With r²SCAN, we obtain for Ba$_{23}$Pb(BO$_{3}$)$_{8}$P$_{8}$ (P3m1) an E$_{f}$ of -2.45 eV/atom.
Calculations on CmAs23Te12Se24 (Cm) with r2SCAN+rVV10 yield an E$_{f}$ of -0.16 eV/atom.
With r2SCAN+U, we obtain for LaBe3CoAlO7 (P31c) an E$_{f}$ of -2.94 eV/atom.
With r2SCAN+rVV10, we obtain for LaYO2(CN2) (Pbam) an E$_{f}$ of -2.38 eV/atom.